{"formula": "Mo(N(CH3)2)4 adsorbed on Mo(110) precovered with 11.4 Si per nm²", "case": "1.75 nm² cell", "xc": "optB88-vdW//rev-vdW-DF2", "remark": "the same calculation in rev-vdW-DF2 missed its lab check on clean surfaces; includes a transfer of charge that depends on the cell, and is probably overstated; an adsorbed state may be short-lived; it binds differently on the clean surface", "shift in adsorption energy vs. the clean surface (positive if weaker) [eV]": 2.33}
{"formula": "incoming H atom adsorbed on Ru(0001) with 10.1 O per nm² already on the surface", "case": "1.59 nm² cell", "xc": "r2SCAN+rVV10//rev-vdW-DF2", "remark": "the same calculation in rev-vdW-DF2 missed its lab check on clean surfaces; the clean surface's cell may differ in width", "shift in adsorption energy vs. the clean surface (positive if weaker) [eV]": 0.23}
{"formula": "incoming H atom adsorbed on Rh(111) with 15.9 Si per nm² already on the surface", "case": "1.57 nm² cell", "xc": "rev-vdW-DF2", "remark": "this method missed its lab check on clean surfaces; the clean surface's cell may differ in width", "shift in adsorption energy vs. the clean surface (positive if weaker) [eV]": 0.49}